perovskite cell of 8 CaTiO<sub>3</sub> units with co-substitution of 1 Ca by Sr and 1 Ti by Zr, single SQS, zero stress, space group P1, pseudocubic axes with a ≤ b ≤ c by PBEsol on r2SCAN+rVV10 geometries (remark: not checked against measurements) -> site-averaged aa component of the Ca Born effective charge tensor 2.43 e, ⟨Z*<sub>bb</sub>⟩ of Ca 2.44 e, Born effective charge along c averaged over all Ca ions 2.49 e, site-averaged aa component of the Sr Born effective charge tensor 2.43 e, ⟨Z*<sub>bb</sub>⟩ of Sr 2.64 e, Born effective charge along c averaged over all Sr ions 2.34 e